Formula; Symmetry; Method; Cell volume per atom [Å³/atom]
Na2LaBiTe2S2; P2/m; OFR2; 28.9